DFT results

Within r2SCAN+rVV10, antipolar orthorhombic (Pbca) HfO2 with Sc on 6.25% of the cation sites and H on 3.12% of the anion sites (stress-free, one quasi-random Hf30Sc2O62H2 cell) is found to have an effective coordination number of H of 3.0 and a mean bond length of H of 2.176 Å.